## OH-terminated 4H-SiC(0001) (one OH per surface Si atom), F atom (in HF, which has no bond to the surface; bonded to H; accepting an H bond from O, donating an H bond to O) of reacted F2 (split into F (on Si) and HF (with H from the slab, with no bond to the surface)), areal coverage of 1.02 per square nanometer
r2SCAN+rVV10 results
remark: an idealized termination; other products may be lower
bond length F-H: 0.97 Å
hydrogen-bond length from H to its acceptor (accepted from O): 1.64 Å
hydrogen-bond length from H to its acceptor (donated to O): 1.49 Å
height above the adsorbate-free surface's top heavy atom: 1.8 Å

## clean Mo(110), F atom (bonded to H, and to Mo of the surface) of intact adsorbed HF, areal coverage of 0.89 per square nanometer
r2SCAN+rVV10 results
remark: at best metastable, as a reacted form is lower
bond length F-H: 0.96 Å
bond length F-Mo (to the surface): 2.40 Å
height above the adsorbate-free surface's top heavy atom: 2.4 Å